Calculated properties

1. Fe3Au2 in P4/mmm, No. 123: PBEsol enthalpy of formation 0.17 eV atom⁻¹